Relaxed structures from a DFT study of these cases:
- bis(cyclopentadienyl)ruthenium adsorbed on amorphous MoO3 with 4.1 OH per nm² (a model of molybdenum's native oxide)
- the reaction RuCp2 → C10H9Ru* + H* (by C-H scission, and then H2O leaves to the gas, taking the surface's OH with it; RuCp2 = bis(cyclopentadienyl)ruthenium) on amorphous MoO3 with 4.1 OH per nm² (a model of molybdenum's native oxide)
- the reaction O-H* + RuCp2 → O-Ru(C5H5)* + CpH (RuCp2 = bis(cyclopentadienyl)ruthenium) on amorphous MoO3 with 4.1 OH per nm² (a model of molybdenum's native oxide)
- the reaction RuCp2 → Ru(C5H5)* + C5H5* (RuCp2 = bis(cyclopentadienyl)ruthenium) on amorphous MoO3 with 4.1 OH per nm² (a model of molybdenum's native oxide)

They can include metastable forms and reference structures, such as a clean host or a free molecule. Learned potentials proposed many of the starting structures, and made any amorphous part.

A slab (C10H16Mo24O75Ru), relaxed in r2SCAN+rVV10 with the first 43 atoms held:
126
Lattice="13 0 0 -6.5 11.2583 0 0 0 32.5" pbc="T T F"
O -2.15 4.494 6
O -0.95 9.185 7.228
O 8.567 1.091 7.396
Mo -2.117 4.834 7.626
O -1.539 6.527 7.747
O 6.435 5.624 7.984
O 9.152 5.327 8.115
O -0.499 4.086 8.322
O 10.257 3.019 8.43
O 5.812 8.746 8.506
O 2.169 2.164 8.592
O 3.189 4.625 8.637
Mo -1.074 8.255 8.609
O 0.763 7.199 8.722
Mo 8.962 1.84 8.828
O 2.924 8.847 8.979
O 7.749 3.328 9.081
Mo 7.602 5.463 9.164
O -2.623 8.65 9.317
O 4.824 2.537 9.488
Mo 2.947 3.269 9.6
O 0.022 9.267 9.84
O 9.829 0.616 9.915
O -0.38 1.605 9.936
O 7.693 7.056 9.885
Mo 1.635 8.255 9.87
Mo -0.29 3.282 9.985
O -5.095 9.765 10.029
O 7.378 1.193 10.089
Mo 6.277 8.704 10.109
O -2.503 11.09 10.23
Mo 6.331 2.698 10.397
O 1.331 3.843 10.587
O 6.424 4.612 10.554
O -1.199 6.78 10.633
O 5.244 7.024 10.683
O 5.21 9.742 10.908
Mo -3.538 9.984 10.949
O 9.081 5.018 10.977
O -1.529 3.874 11.064
O 2.178 7.141 11.236
O 3.85 4.557 11.278
O 2.118 9.838 11.312
O 3.04 2.044 11.435
Mo 9.03 0.258 11.632
O 9.082 2.445 11.708
Mo 4.909 5.759 11.886
O -2.718 8.587 11.975
O 5.966 2.425 12.052
Mo 9.694 4.038 12.26
Mo -1.506 7.242 12.257
O 7.156 8.285 12.352
O -4.093 10.895 12.351
O 10.342 0.207 12.661
O 0.164 7.755 12.767
O 7.563 0.523 12.881
O -2.134 5.764 12.948
O 0.831 1.975 12.993
Mo 2.759 1.674 13.11
O 6.085 5.13 13.136
O 3.893 6.658 13.08
Mo 1.936 7.045 13.197
O 11.109 3.096 13.528
O 4.506 0.732 13.631
O 8.6 4.416 13.582
O 1.447 5.535 13.763
O 3.281 3.089 13.864
Mo 6.274 1.148 14.002
Mo 7.117 8.386 14.089
Mo -0.516 2.225 14.238
O -1.862 8.077 14.443
O 2.185 8.11 14.527
O 6.584 2.83 14.613
O 5.664 9.231 14.654
Mo 6.898 4.7 14.835
O 7.262 6.737 14.802
O -4.481 9.191 14.778
O 11.951 0.707 14.929
O 2.098 0.774 14.93
H 2.808 9.451 14.999
H -2.275 10.801 14.969
O 3.278 10.284 15.313
O 6.516 0.265 15.413
O 0.13 3.192 15.489
H 2.54 4.288 15.521
H -0.753 4.662 15.859
H 8.618 6.827 15.87
O -2.49 10.437 15.857
O 5.678 5.004 16.034
H 3.821 6.609 16.023
Mo -2.443 8.409 16.032
O -1.455 5.301 16.111
O 8.277 4.521 16.152
Mo 4.836 10.354 16.244
O -3.542 6.867 16.385
Mo -4.438 11.041 16.411
C 2.713 4.721 16.491
O 6.855 10.588 16.634
O 10.436 2.879 16.809
C 3.359 5.971 16.759
H 7.028 2.704 16.928
Mo 10.006 4.549 16.869
O -1.149 8.175 17.06
H 10.769 1.384 17.193
O 4.773 8.985 17.219
O 10.918 0.416 17.431
H 4.829 1.258 17.368
O -3.833 9.318 17.398
O 2.369 0.885 17.653
C 2.306 4.175 17.732
H -4.533 8.753 17.742
C 6.35 2.836 17.753
Ru 4.494 4.214 17.782
H 1.78 3.242 17.864
C 5.181 2.078 17.971
C 3.427 6.17 18.151
O 9.871 4.939 18.51
H 3.873 7.018 18.646
C 6.472 3.831 18.776
C 2.766 5.058 18.765
H 7.267 4.557 18.862
C 4.573 2.574 19.166
H 3.666 2.188 19.605
C 5.39 3.643 19.674
H 2.617 4.92 19.825
H 5.204 4.216 20.569

A slab (C10H16Mo24O75Ru), relaxed in r2SCAN+rVV10 with the first 43 atoms held:
126
Lattice="13 0 0 -6.5 11.2583 0 0 0 32.5" pbc="T T F"
O -2.15 4.494 6
O -0.95 9.185 7.228
O 8.567 1.091 7.396
Mo -2.117 4.834 7.626
O -1.539 6.527 7.747
O 6.435 5.624 7.984
O 9.152 5.327 8.115
O -0.499 4.086 8.322
O 10.257 3.019 8.43
O 5.812 8.746 8.506
O 2.169 2.164 8.592
O 3.189 4.625 8.637
Mo -1.074 8.255 8.609
O 0.763 7.199 8.722
Mo 8.962 1.84 8.828
O 2.924 8.847 8.979
O 7.749 3.328 9.081
Mo 7.602 5.463 9.164
O -2.623 8.65 9.317
O 4.824 2.537 9.488
Mo 2.947 3.269 9.6
O 0.022 9.267 9.84
O 9.829 0.616 9.915
O -0.38 1.605 9.936
O 7.693 7.056 9.885
Mo 1.635 8.255 9.87
Mo -0.29 3.282 9.985
O -5.095 9.765 10.029
O 7.378 1.193 10.089
Mo 6.277 8.704 10.109
O -2.503 11.09 10.23
Mo 6.331 2.698 10.397
O 1.331 3.843 10.587
O 6.424 4.612 10.554
O -1.199 6.78 10.633
O 5.244 7.024 10.683
O 5.21 9.742 10.908
Mo -3.538 9.984 10.949
O 9.081 5.018 10.977
O -1.529 3.874 11.064
O 2.178 7.141 11.236
O 3.85 4.557 11.278
O 2.118 9.838 11.312
O 3.04 2.055 11.449
Mo 9.028 0.249 11.624
O 9.085 2.451 11.709
Mo 4.911 5.76 11.885
O -2.71 8.591 11.98
O 5.967 2.436 12.052
Mo 9.679 4.042 12.276
Mo -1.505 7.234 12.257
O -4.089 10.9 12.346
O 7.109 8.268 12.384
O 10.325 0.193 12.671
O 7.541 0.505 12.84
O 0.159 7.742 12.769
O -2.131 5.746 12.937
O 0.85 2.034 13.02
Mo 2.762 1.701 13.131
O 6.126 5.132 13.092
O 3.913 6.668 13.082
Mo 1.962 7.072 13.21
O 11.106 3.098 13.511
O 4.547 0.741 13.613
O 8.616 4.401 13.614
O 1.471 5.594 13.85
O 3.31 3.104 13.879
Mo 6.289 1.151 13.985
Mo 7.054 8.378 14.118
Mo -0.514 2.271 14.253
O -1.887 8.009 14.458
O 2.196 8.208 14.47
O 6.609 2.815 14.613
O 5.66 9.295 14.672
O -4.508 9.128 14.773
O 11.96 0.748 14.941
O 2.146 0.767 14.894
Mo 6.747 4.735 14.892
O 7.126 6.72 14.885
H -2.252 10.731 14.924
H 2.833 9.496 15.079
O 6.565 0.188 15.332
O 3.299 10.318 15.42
O 0.071 3.257 15.517
O 5.326 4.843 15.747
O -2.479 10.379 15.809
H -0.879 4.657 15.857
H 8.482 6.858 15.93
O -1.606 5.299 16.034
Mo -2.497 8.37 16.029
O 8.037 4.602 16.227
H 2.646 4.75 16.252
Mo 4.874 10.445 16.313
H 0.576 6.477 16.356
O -3.647 6.853 16.39
Mo -4.377 11.086 16.417
O -6.1 10.708 16.649
O 10.231 2.916 16.705
Mo 9.859 4.591 16.833
C 2.547 5.581 16.934
C 1.452 6.495 16.984
O -1.233 8.108 17.086
H 10.687 1.438 17.2
O 4.91 9.089 17.294
O -3.843 9.341 17.388
O 10.94 0.513 17.489
O 2.5 0.947 17.606
H -4.549 8.83 17.796
C 3.475 5.954 17.954
C 1.703 7.433 18.029
H 4.404 5.453 18.176
H 1.048 8.24 18.317
H -0.467 3.39 18.366
O 9.862 4.937 18.48
C 2.953 7.098 18.631
Ru 1.576 5.42 18.886
H 1.935 2.546 19.213
C 0.101 3.825 19.175
H 3.422 7.618 19.451
C 1.377 3.371 19.627
H -1.186 5.521 19.855
C -0.275 4.954 19.964
C 1.791 4.221 20.698
C 0.77 5.199 20.906
H 2.716 4.143 21.247
H 0.789 5.989 21.639

A slab (C10H16Mo24O75Ru, net moment 1.5 μB), relaxed in r2SCAN+rVV10 with the first 43 atoms held:
126
Lattice="13 0 0 -6.5 11.2583 0 0 0 32.5" pbc="T T F"
O -2.15 4.494 6
O -0.95 9.185 7.228
O 8.567 1.091 7.396
Mo -2.117 4.834 7.626
O -1.539 6.527 7.747
O 6.435 5.624 7.984
O 9.152 5.327 8.115
O -0.499 4.086 8.322
O 10.257 3.019 8.43
O 5.812 8.746 8.506
O 2.169 2.164 8.592
O 3.189 4.625 8.637
Mo -1.074 8.255 8.609
O 0.763 7.199 8.722
Mo 8.962 1.84 8.828
O 2.924 8.847 8.979
O 7.749 3.328 9.081
Mo 7.602 5.463 9.164
O -2.623 8.65 9.317
O 4.824 2.537 9.488
Mo 2.947 3.269 9.6
O 0.022 9.267 9.84
O 9.829 0.616 9.915
O -0.38 1.605 9.936
O 7.693 7.056 9.885
Mo 1.635 8.255 9.87
Mo -0.29 3.282 9.985
O -5.095 9.765 10.029
O 7.378 1.193 10.089
Mo 6.277 8.704 10.109
O -2.503 11.09 10.23
Mo 6.331 2.698 10.397
O 1.331 3.843 10.587
O 6.424 4.612 10.554
O -1.199 6.78 10.633
O 5.244 7.024 10.683
O 5.21 9.742 10.908
Mo -3.538 9.984 10.949
O 9.081 5.018 10.977
O -1.529 3.874 11.064
O 2.178 7.141 11.236
O 3.85 4.557 11.278
O 2.118 9.838 11.312
O 3.012 2.062 11.442
Mo 9.028 0.251 11.626
O 9.096 2.444 11.686
Mo 4.902 5.765 11.892
O -2.701 8.589 11.999
O 5.998 2.451 12.058
Mo 9.68 4.035 12.268
Mo -1.508 7.226 12.26
O -4.103 10.893 12.339
O 7.183 8.271 12.376
O 10.331 0.188 12.667
O 0.157 7.757 12.762
O 7.566 0.517 12.884
O -2.134 5.73 12.932
O 0.814 1.925 13.044
Mo 2.75 1.699 13.123
O 6.119 5.163 13.081
O 3.879 6.659 13.09
Mo 1.931 7.016 13.196
O 4.543 0.829 13.481
O 11.091 3.055 13.521
O 8.601 4.365 13.597
O 1.401 5.496 13.694
O 3.209 3.13 13.877
Mo 6.247 1.16 13.959
Mo 7.177 8.354 14.111
Mo -0.552 2.186 14.256
O -1.842 7.908 14.523
O 6.561 2.779 14.638
O 2.143 8.037 14.567
O 5.756 9.22 14.696
O -4.402 9.146 14.753
O 2.278 0.727 14.929
O 11.933 0.658 14.941
Mo 6.775 4.743 14.893
O 7.281 6.699 14.877
H 2.897 9.311 15.119
O 6.361 0.133 15.326
O 0.076 3.15 15.522
O 3.377 10.111 15.489
H -1.503 10.708 15.749
O 5.367 4.923 15.758
H -0.864 4.503 15.92
H 1.458 5.586 15.939
H 8.58 6.754 15.958
O -2.343 10.241 16.019
Mo -2.4 8.249 16.116
O 8.099 4.493 16.235
O -1.557 5.162 16.157
Mo 4.974 10.328 16.33
Mo -4.265 10.995 16.41
O -3.569 6.744 16.458
O -6.009 10.667 16.617
O 10.265 2.759 16.695
C 2.213 5.398 16.687
H 2.165 3.171 16.853
Mo 9.868 4.429 16.87
O -1.112 7.939 17.14
H 10.744 1.327 17.181
C 2.562 4.115 17.187
H 2.901 7.457 17.246
C 2.948 6.391 17.401
O 5.064 8.996 17.353
O -3.876 9.177 17.377
O 11.013 0.404 17.486
O 2.608 0.827 17.635
H -4.645 8.648 17.614
C 3.526 4.308 18.22
C 3.771 5.712 18.349
O 9.839 4.724 18.534
H 3.983 3.521 18.801
Ru 1.684 5.308 18.831
H -1.127 6.136 18.891
H 4.456 6.185 19.035
H -0.616 3.56 19.451
C -0.363 5.779 19.564
C -0.071 4.41 19.83
C 0.587 6.594 20.242
H 0.631 7.671 20.22
C 1.06 4.373 20.701
C 1.467 5.723 20.957
H 1.531 3.482 21.084
H 2.299 6.032 21.571

A slab (C10H16Mo24O75Ru, net moment 1.8 μB), relaxed in r2SCAN+rVV10 with the first 43 atoms held:
126
Lattice="13 0 0 -6.5 11.2583 0 0 0 32.5" pbc="T T F"
O -2.15 4.494 6
O -0.95 9.185 7.228
O 8.567 1.091 7.396
Mo -2.117 4.834 7.626
O -1.539 6.527 7.747
O 6.435 5.624 7.984
O 9.152 5.327 8.115
O -0.499 4.086 8.322
O 10.257 3.019 8.43
O 5.812 8.746 8.506
O 2.169 2.164 8.592
O 3.189 4.625 8.637
Mo -1.074 8.255 8.609
O 0.763 7.199 8.722
Mo 8.962 1.84 8.828
O 2.924 8.847 8.979
O 7.749 3.328 9.081
Mo 7.602 5.463 9.164
O -2.623 8.65 9.317
O 4.824 2.537 9.488
Mo 2.947 3.269 9.6
O 0.022 9.267 9.84
O 9.829 0.616 9.915
O -0.38 1.605 9.936
O 7.693 7.056 9.885
Mo 1.635 8.255 9.87
Mo -0.29 3.282 9.985
O -5.095 9.765 10.029
O 7.378 1.193 10.089
Mo 6.277 8.704 10.109
O -2.503 11.09 10.23
Mo 6.331 2.698 10.397
O 1.331 3.843 10.587
O 6.424 4.612 10.554
O -1.199 6.78 10.633
O 5.244 7.024 10.683
O 5.21 9.742 10.908
Mo -3.538 9.984 10.949
O 9.081 5.018 10.977
O -1.529 3.874 11.064
O 2.178 7.141 11.236
O 3.85 4.557 11.278
O 2.118 9.838 11.312
O 3.023 2.064 11.439
Mo 9.032 0.249 11.627
O 9.096 2.445 11.689
Mo 4.898 5.77 11.896
O -2.715 8.582 11.993
O 6 2.448 12.059
Mo 9.682 4.035 12.267
Mo -1.513 7.226 12.26
O -4.1 10.897 12.338
O 7.153 8.287 12.4
O 10.333 0.186 12.671
O 0.148 7.768 12.754
O 7.568 0.509 12.877
O -2.129 5.724 12.928
O 0.814 1.925 13.013
Mo 2.75 1.698 13.116
O 6.125 5.175 13.07
O 3.883 6.671 13.1
Mo 1.944 7.096 13.203
O 4.54 0.844 13.494
O 11.092 3.051 13.51
O 8.603 4.37 13.601
O 3.187 3.133 13.885
O 1.438 5.628 13.856
Mo 6.256 1.156 13.959
Mo 7.145 8.367 14.135
Mo -0.537 2.196 14.24
O -1.867 7.917 14.507
O 2.189 8.246 14.458
O 6.601 2.759 14.637
O 5.727 9.226 14.739
O -4.432 9.159 14.772
O 2.253 0.72 14.907
Mo 6.804 4.744 14.881
O 7.257 6.709 14.9
O 11.968 0.674 14.954
H 2.897 9.457 15.094
O 6.365 0.122 15.323
O 0.107 3.182 15.476
O 3.378 10.223 15.536
O 5.372 4.859 15.731
H -1.501 10.716 15.728
H -0.876 4.595 15.771
H 2.678 4.439 15.907
O -1.591 5.216 16.029
H 8.565 6.783 15.974
O -2.35 10.258 15.99
Mo -2.404 8.265 16.107
H 3.807 6.867 16.216
O 8.112 4.502 16.26
Mo 4.979 10.388 16.37
Mo -4.26 11.016 16.403
O -3.586 6.78 16.476
C 2.393 5.182 16.636
O -5.999 10.686 16.647
O 10.318 2.794 16.686
Mo 9.898 4.464 16.848
C 2.991 6.469 16.796
O -1.104 7.969 17.117
H 10.788 1.404 17.207
O 5.035 9.048 17.391
O -3.858 9.215 17.388
O 11.055 0.477 17.52
O 2.637 0.872 17.602
H 4.598 2.908 17.568
C 1.362 5.047 17.622
H -4.624 8.686 17.635
H 0.736 4.179 17.758
C 2.318 7.122 17.865
H 6.213 4.934 18.312
H 2.577 8.096 18.256
C 1.322 6.245 18.393
C 4.525 3.474 18.483
O 9.918 4.782 18.506
Ru 3.289 5.266 18.615
C 5.371 4.555 18.871
H 0.636 6.461 19.195
H 2.755 2.544 19.479
C 3.536 3.287 19.502
C 4.901 5.028 20.129
C 3.762 4.259 20.522
H 5.3 5.878 20.664
H 3.192 4.375 21.429

A slab (C10H16Mo24O75Ru), relaxed in r2SCAN+rVV10 with the first 43 atoms held:
126
Lattice="13 0 0 -6.5 11.2583 0 0 0 32.5" pbc="T T F"
O -2.15 4.494 6
O -0.95 9.185 7.228
O 8.567 1.091 7.396
Mo -2.117 4.834 7.626
O -1.539 6.527 7.747
O 6.435 5.624 7.984
O 9.152 5.327 8.115
O -0.499 4.086 8.322
O 10.257 3.019 8.43
O 5.812 8.746 8.506
O 2.169 2.164 8.592
O 3.189 4.625 8.637
Mo -1.074 8.255 8.609
O 0.763 7.199 8.722
Mo 8.962 1.84 8.828
O 2.924 8.847 8.979
O 7.749 3.328 9.081
Mo 7.602 5.463 9.164
O -2.623 8.65 9.317
O 4.824 2.537 9.488
Mo 2.947 3.269 9.6
O 0.022 9.267 9.84
O 9.829 0.616 9.915
O -0.38 1.605 9.936
O 7.693 7.056 9.885
Mo 1.635 8.255 9.87
Mo -0.29 3.282 9.985
O -5.095 9.765 10.029
O 7.378 1.193 10.089
Mo 6.277 8.704 10.109
O -2.503 11.09 10.23
Mo 6.331 2.698 10.397
O 1.331 3.843 10.587
O 6.424 4.612 10.554
O -1.199 6.78 10.633
O 5.244 7.024 10.683
O 5.21 9.742 10.908
Mo -3.538 9.984 10.949
O 9.081 5.018 10.977
O -1.529 3.874 11.064
O 2.178 7.141 11.236
O 3.85 4.557 11.278
O 2.118 9.838 11.312
O 3.011 2.056 11.438
Mo 9.035 0.248 11.626
O 9.092 2.445 11.713
Mo 4.907 5.761 11.896
O -2.706 8.594 12.017
O 6.002 2.442 12.056
Mo 9.67 4.042 12.28
Mo -1.502 7.237 12.251
O -4.107 10.887 12.339
O 7.114 8.261 12.449
O 10.328 0.183 12.679
O 0.151 7.768 12.772
O 7.561 0.484 12.864
O -2.145 5.766 12.95
Mo 2.771 1.724 13.13
O 0.825 1.949 13.066
O 6.093 5.134 13.087
O 3.895 6.685 13.097
Mo 1.973 7.124 13.203
O 4.539 0.844 13.488
O 11.108 3.126 13.515
O 8.588 4.398 13.597
O 3.213 3.178 13.847
O 1.463 5.679 13.907
Mo 6.261 1.124 13.959
Mo 7.131 8.356 14.179
Mo -0.533 2.271 14.267
O 2.227 8.32 14.411
O 6.643 2.713 14.631
O -1.836 8.005 14.585
O -4.329 9.012 14.8
O 5.816 9.345 14.794
O 2.33 0.773 14.945
Mo 6.755 4.702 14.915
O 7.062 6.716 14.939
O 11.915 0.76 14.964
H 3.006 9.483 15.1
O 6.368 0.073 15.311
O 0.11 3.249 15.51
O 3.428 10.216 15.635
O 5.34 4.717 15.789
H -0.89 4.648 15.889
H -1.544 10.79 15.878
H 3.644 6.794 15.984
Mo -2.704 8.356 15.996
H 1.792 4.844 16.051
O -1.577 5.301 16.136
H 8.412 6.711 16.113
O -2.368 10.359 16.221
O 8.102 4.485 16.252
H 0.715 9.309 16.406
Mo 5.031 10.534 16.438
O -3.684 6.735 16.477
Mo -4.236 11.209 16.523
O 10.34 2.869 16.687
O -6.008 10.959 16.675
Mo 9.869 4.534 16.891
C 2.292 5.272 16.905
C 3.281 6.292 16.865
H 0.498 6.401 17.1
H 10.726 1.552 17.209
C 0.684 8.927 17.415
O -4.082 9.344 17.406
O 10.993 0.604 17.542
O -1.556 7.873 17.487
O 5.204 9.219 17.489
H -4.929 8.947 17.636
O 2.635 1.112 17.673
C -0.417 8.204 18.014
Ru 1.582 7.017 18.078
C 3.715 6.522 18.2
C 2.097 4.88 18.274
H 2.555 9.722 18.328
C 1.645 9.153 18.438
H 4.446 7.259 18.492
H 1.415 4.119 18.618
O 9.841 4.795 18.555
C 2.987 5.648 19.069
C -0.04 7.846 19.352
C 1.204 8.481 19.625
H -0.657 7.277 20.028
H 3.086 5.592 20.142
H 1.729 8.456 20.567

A slab (C10H16Mo24O75Ru), relaxed in r2SCAN+rVV10 with the first 43 atoms held:
126
Lattice="13 0 0 -6.5 11.2583 0 0 0 32.5" pbc="T T F"
O -2.15 4.494 6
O -0.95 9.185 7.228
O 8.567 1.091 7.396
Mo -2.117 4.834 7.626
O -1.539 6.527 7.747
O 6.435 5.624 7.984
O 9.152 5.327 8.115
O -0.499 4.086 8.322
O 10.257 3.019 8.43
O 5.812 8.746 8.506
O 2.169 2.164 8.592
O 3.189 4.625 8.637
Mo -1.074 8.255 8.609
O 0.763 7.199 8.722
Mo 8.962 1.84 8.828
O 2.924 8.847 8.979
O 7.749 3.328 9.081
Mo 7.602 5.463 9.164
O -2.623 8.65 9.317
O 4.824 2.537 9.488
Mo 2.947 3.269 9.6
O 0.022 9.267 9.84
O 9.829 0.616 9.915
O -0.38 1.605 9.936
O 7.693 7.056 9.885
Mo 1.635 8.255 9.87
Mo -0.29 3.282 9.985
O -5.095 9.765 10.029
O 7.378 1.193 10.089
Mo 6.277 8.704 10.109
O -2.503 11.09 10.23
Mo 6.331 2.698 10.397
O 1.331 3.843 10.587
O 6.424 4.612 10.554
O -1.199 6.78 10.633
O 5.244 7.024 10.683
O 5.21 9.742 10.908
Mo -3.538 9.984 10.949
O 9.081 5.018 10.977
O -1.529 3.874 11.064
O 2.178 7.141 11.236
O 3.85 4.557 11.278
O 2.118 9.838 11.312
O 3.013 2.057 11.438
Mo 9.032 0.25 11.628
O 9.093 2.445 11.714
Mo 4.913 5.756 11.89
O -2.687 8.608 12.028
O 6.003 2.44 12.056
Mo 9.667 4.043 12.283
Mo -1.498 7.238 12.251
O -4.113 10.889 12.335
O 7.144 8.25 12.418
O 10.333 0.184 12.67
O 0.156 7.748 12.792
O 7.567 0.49 12.88
O -2.157 5.776 12.952
Mo 2.777 1.721 13.129
O 0.838 1.977 13.072
O 6.102 5.127 13.076
O 3.901 6.673 13.092
Mo 1.974 7.067 13.202
O 4.539 0.82 13.476
O 11.114 3.147 13.515
O 8.584 4.393 13.602
O 1.461 5.582 13.817
O 3.249 3.163 13.852
Mo 6.253 1.117 13.967
Mo 7.147 8.35 14.148
Mo -0.527 2.293 14.267
O 2.218 8.188 14.484
O 6.594 2.717 14.644
O -1.829 7.986 14.637
O 5.833 9.353 14.739
O -4.319 9.005 14.783
O 2.325 0.767 14.944
O 11.919 0.772 14.935
Mo 6.726 4.702 14.912
O 7.067 6.716 14.917
H 3.009 9.425 15.055
O 6.353 0.068 15.319
O 0.103 3.259 15.527
O 3.426 10.21 15.514
O 5.302 4.782 15.767
H -0.908 4.667 15.908
H 2.313 5.317 15.86
H -1.571 10.773 15.899
Mo -2.734 8.336 16.023
H 8.38 6.694 16.107
O -1.599 5.304 16.183
H 0.625 8.896 16.161
O -2.393 10.344 16.249
O 8.063 4.469 16.255
Mo 5.007 10.516 16.369
O -3.722 6.714 16.487
Mo -4.263 11.2 16.52
O 10.312 2.859 16.654
O -6.037 10.947 16.656
Mo 9.832 4.516 16.892
C 2.469 5.42 16.922
H 4.128 6.905 17.089
H 10.684 1.522 17.16
C 0.627 8.718 17.225
O 5.143 9.182 17.403
O -4.134 9.332 17.398
O 10.941 0.57 17.48
C 3.431 6.236 17.571
O -1.654 7.874 17.579
H -4.988 8.942 17.617
O 2.592 1.101 17.677
H 0.155 6.1 17.717
H 0.973 3.983 17.751
C 1.747 4.711 17.937
H 2.609 9.498 17.876
C -0.47 8.206 17.995
C 1.669 9.042 18.138
Ru 1.436 6.89 18.211
O 9.793 4.741 18.56
C 3.299 6.038 18.982
C 2.255 5.095 19.211
C -0.031 8.067 19.365
C 1.262 8.651 19.454
H 3.88 6.534 19.745
H 1.918 4.729 20.167
H -0.643 7.688 20.167
H 1.842 8.769 20.356

A slab (C10H16Mo24O75Ru), relaxed in r2SCAN+rVV10 with the first 43 atoms held:
126
Lattice="13 0 0 -6.5 11.2583 0 0 0 32.5" pbc="T T F"
O -2.15 4.494 6
O -0.95 9.185 7.228
O 8.567 1.091 7.396
Mo -2.117 4.834 7.626
O -1.539 6.527 7.747
O 6.435 5.624 7.984
O 9.152 5.327 8.115
O -0.499 4.086 8.322
O 10.257 3.019 8.43
O 5.812 8.746 8.506
O 2.169 2.164 8.592
O 3.189 4.625 8.637
Mo -1.074 8.255 8.609
O 0.763 7.199 8.722
Mo 8.962 1.84 8.828
O 2.924 8.847 8.979
O 7.749 3.328 9.081
Mo 7.602 5.463 9.164
O -2.623 8.65 9.317
O 4.824 2.537 9.488
Mo 2.947 3.269 9.6
O 0.022 9.267 9.84
O 9.829 0.616 9.915
O -0.38 1.605 9.936
O 7.693 7.056 9.885
Mo 1.635 8.255 9.87
Mo -0.29 3.282 9.985
O -5.095 9.765 10.029
O 7.378 1.193 10.089
Mo 6.277 8.704 10.109
O -2.503 11.09 10.23
Mo 6.331 2.698 10.397
O 1.331 3.843 10.587
O 6.424 4.612 10.554
O -1.199 6.78 10.633
O 5.244 7.024 10.683
O 5.21 9.742 10.908
Mo -3.538 9.984 10.949
O 9.081 5.018 10.977
O -1.529 3.874 11.064
O 2.178 7.141 11.236
O 3.85 4.557 11.278
O 2.118 9.838 11.312
O 3.004 2.057 11.452
Mo 9.038 0.248 11.63
O 9.1 2.45 11.723
Mo 4.9 5.766 11.892
O -2.705 8.59 11.998
O 6.001 2.443 12.056
Mo 9.674 4.049 12.287
Mo -1.495 7.24 12.253
O -4.114 10.886 12.34
O 7.15 8.244 12.422
O 10.337 0.178 12.675
O 0.168 7.777 12.743
O 7.577 0.501 12.886
O -2.13 5.758 12.951
Mo 2.79 1.705 13.143
O 0.862 2.001 13.14
O 6.113 5.149 13.067
O 3.894 6.675 13.096
Mo 1.963 7.097 13.206
O 4.562 0.781 13.446
O 11.134 3.13 13.513
O 8.611 4.396 13.629
O 3.312 3.128 13.867
O 1.434 5.635 13.86
Mo 6.253 1.134 13.955
Mo 7.2 8.338 14.15
Mo -0.514 2.324 14.319
O -1.786 7.966 14.476
O 2.208 8.251 14.454
O 6.552 2.752 14.624
O -4.258 8.996 14.747
O 5.879 9.32 14.765
Mo 6.685 4.715 14.902
O 7.17 6.696 14.921
O 2.384 0.723 14.964
O 11.975 0.79 14.986
H 3.011 9.423 15.11
O 6.37 0.121 15.332
O 3.486 10.2 15.53
O 0.091 3.321 15.579
O 5.265 4.859 15.74
H 8.596 6.56 15.91
Mo -2.597 8.302 15.937
H -1.449 10.731 15.939
H 1.702 5.361 16.183
O -2.292 10.266 16.198
O 7.976 4.431 16.323
H -0.636 4.53 16.345
O -3.502 6.524 16.294
H 0.793 9.381 16.325
H 3.779 7.042 16.444
Mo 5.059 10.474 16.394
O 10.322 2.935 16.485
Mo -4.191 11.09 16.505
O -1.319 5.136 16.748
O -5.963 10.84 16.663
Mo 9.7 4.483 16.949
H -1.01 6.043 16.962
C 2.153 5.663 17.116
H 10.783 1.461 17.156
C 3.268 6.541 17.25
O -1.379 7.738 17.301
O -4.012 9.178 17.345
C 0.685 9.141 17.371
O 5.165 9.165 17.441
O 11.028 0.564 17.517
H -4.857 8.775 17.577
O 2.687 0.94 17.697
C -0.346 8.336 17.949
Ru 1.581 7.404 18.337
C 1.783 5.218 18.422
C 1.515 9.581 18.446
H 2.379 10.221 18.355
O 9.551 4.484 18.616
C 3.597 6.631 18.636
H 0.985 4.531 18.659
H 4.39 7.228 19.056
C 2.677 5.815 19.361
C -0.147 8.248 19.364
C 1.006 9.033 19.664
H -0.785 7.721 20.055
H 2.661 5.674 20.43
H 1.423 9.189 20.647
